Simulation summary

Calculations on Li2NiGe (F-43m) with derived from the RPA on formation and cohesion (on PBEsol's orbitals) yield a RPA-calculated energy of formation per atom of lithium of -0.70 eV.
With derived from the RPA on formation and cohesion (on PBEsol's orbitals), we obtain for Li3NiCu5Ge3 (P4/nmm) a RPA-calculated energy of formation per atom of lithium of -0.88 eV.
With derived from the RPA on formation and cohesion (on PBEsol's orbitals), we obtain for Co$_{2}$LiGe (Fm$\bar{3}$m) a RPA-calculated energy of formation per atom of lithium of -0.77 eV.
With derived from the RPA on formation and cohesion (on r2SCAN's orbitals), we obtain for Li8SnSi (P4/m) a RPA-calculated energy of formation per atom of lithium of -0.39 eV.
With derived from the RPA on formation and cohesion (on PBEsol's orbitals), we obtain for Li$_{4}$Ge (I4/m) a RPA-calculated energy of formation per atom of lithium of -0.40 eV.
Calculations on CsCl-type lithium auride (Pm$\bar{3}$m) with derived from the RPA on formation and cohesion (on PBEsol's orbitals) yield a RPA-calculated energy of formation per atom of lithium of -1.00 eV.
With derived from the RPA on formation and cohesion (on PBEsol's orbitals), we obtain for Pd$_{3}$Li$_{13}$ (P4/mmm) a RPA-calculated energy of formation per atom of lithium of -0.25 eV.
With derived from the RPA on formation and cohesion (on PBEsol's orbitals), we obtain for Ga$_{2}$Li$_{5}$ (R$\bar{3}$m) a RPA-calculated energy of formation per atom of lithium of -0.36 eV.
With derived from the RPA on formation and cohesion (on PBEsol's orbitals), we obtain for Cu$_{7}$NiLi$_{4}$Si$_{4}$ (P$\bar{4}$3m) a RPA-calculated energy of formation per atom of lithium of -0.93 eV.
With derived from the RPA on formation and cohesion (on PBEsol's orbitals), we obtain for Co$_{2}$LiGe$_{4}$ (R$\bar{3}$m) a RPA-calculated energy of formation per atom of lithium of -0.78 eV.
Calculations on AlCu$_{4}$Li$_{2}$Si (P4/mmm) with derived from the RPA on formation and cohesion (on PBEsol's orbitals) yield a RPA-calculated energy of formation per atom of lithium of -0.81 eV.